DFT results

A neutral lanthanum vacancy (VLa) (8-fold site) in Sn3InLa3 (P-1) (28-site supercell) was studied in DFT-r2SCAN, where its mean radial shift ⟨Δr⟩ of the defect's first neighbours (negative if inward) equals -0.149 Å and its largest displacement of a host atom equals 1.328 Å. Within DFT-PBEsol, RuPbTeO6 (P312) is found to have a formation energy of -1.10 eV/atom. Within DFT-HSE06, Zn substituting for Al (site 4 of 4) in GaAl2As3 (Pm) (6.25% Zn) is found to have a calculated widest DOS gap near the Fermi level EF of 1.981 eV and a calculated highest occupied to lowest unoccupied eigenvalue gap of 0.000 eV. The (100) surface plane of perovskite zinc metagermanate (Pnma) (5.1 Å thick film) was studied in HSE12s, where its calculated energy band gap equals 3.50 eV. The (11-20) surface plane of AlZnHf4N2 (P-6m2) (6.4 Å thick film) was studied in DFT-HSE06, where its vacuum work function equals 3.19 eV. Within HSE03, the (010) surface plane of TiSi2-type Al2Ru (6.0 Å thick film) (remark: doubtful) is found to have a vacuum work function of 4.81 eV. The (010) surface plane of Bi2Te2Se (P2_1/m) (8.7 Å thick film) was studied in DFT-HSE06 (remark: doubtful: the cells may differ in a second way, such as a distortion that only some of them made, so their differences needn't come from the stated change), where its height difference between the highest and lowest nuclei in the film equals 8.800 Å. Within DFT-r2SCAN, the (010) surface plane of Ni2La3Si3 (Cmcm) (10.9 Å thick film) is found to have a specific surface energy of 0.91 J/m². Within DFT-r2SCAN, Cd2BaLi2Ge2 (R-3m) is found to have a cell volume per atom of 22.8 Å³/atom. Within DFT-r2SCAN, gallium-site magnesium (MgGa) (site 1 of 2) in AlGa3In2As6 (P2) (on 1 of 6 sublattice sites) is found to have a lattice parameter along the a axis of 5.800 Å, a cell length b of 5.809 Å, a length of lattice vector c of 9.328 Å, a mean dopant-site bond length (CN = 4) of 2.578 Å and a relative change in volume per atom of 1.273 %. The (100) surface plane of MnMgGe (P4/nmm) (9.6 Å thick film) was studied in DFT (LDA) (remark: doubtful: it includes the strain energy of another functional's geometry), where its specific surface energy equals 1.68 J/m². A neutral gallium vacancy (VGa) in AlGa2BN4 (P-42m) (32-site supercell) was studied in AK13 (remark: doubtful), where its calculated highest occupied to lowest unoccupied eigenvalue gap equals 0.531 eV.